| Compound | Symmetry | Case | Method | Remark | Result |
|---|---|---|---|---|---|
| hexagonal Ti<sub>3</sub>Co<sub>2</sub>Au<sub>3</sub>(10-10) surface | P-62m, #189 | film 5.9 angstroms in thickness | vdW-DF3-opt2 | - | work function 4.26 eV |
| tetragonal Sc<sub>4</sub>Co<sub>3</sub>Zn | P4/mmm, #123 | Cd substitutional on Zn, site fraction 1/4 | r²SCAN | - | a-axis length 3.168 Å; lattice parameter c 13.21 Å; mean dopant-site bond length (CN = 14) 3.096 Å; per-atom volume change ΔV/V<sub>0</sub> 1.558 % |
| MgAl2GeN4 | Amm2 | - | HSE | - | energy at which optical absorption first reaches 10 per micrometre 5.084 eV; reflectance R at λ = 589 nm 13.03 %; n(589 nm) 2.130; imaginary part of the refractive index at 589 nm 0.000; n(193 nm) 2.592; imaginary part of the refractive index at 193 nm 0.366 |
| cubic LiScRhSb | F-43m, #216 | Ni substitutional on Rh, site fraction 1/8 | SevenNet-0 (machine-learned potential) | - | energy of substitution 0.71 eV |
| monoclinic Sr<sub>2</sub>Bi<sub>2</sub>O<sub>2</sub>Se<sub>3</sub>(010) surface | C2/m, #12 | film 8.1 angstroms in thickness | HSE | - | computed band gap E<sub>g</sub> 2.27 eV |
| tetragonal Zr<sub>2</sub>Si | I4/mcm, #140 | Sn substitutional on Zr, site fraction 1/16 | HSE | - | density of states within about 0.4 eV of the Fermi energy 0.403 states/eV per atom |
| orthorhombic Zr<sub>3</sub>Mn<sub>3</sub>Ir<sub>3</sub>SiGe<sub>2</sub> | Imm2, #44 | - | GGA-PBEsol | - | direction-averaged hole mass m<sub>h</sub> (harmonic mean) 0.282 m₀; Hill shear modulus 80.13 GPa; E<sub>Hill</sub> 214.6 GPa; highest zone-center phonon frequency of the computed cell 304.2 cm-1; mixing enthalpy with respect to F-43m ZrMnIrGe and F-43m ZrMnIrSi -1.111 meV per atom; polycrystalline Poisson's ratio ν (Hill average) 0.339 |
| monoclinic Pb<sub>4</sub>SnSe<sub>2</sub>Te<sub>3</sub> | C2/m, #12 | - | GGA-PBEsol | doubtful: it relaxed to a cell whose proportions differ from the given one's by over 8%; without LO-TO splitting | highest phonon wavenumber at q = 0 (without LO–TO splitting) 135 cm-1 |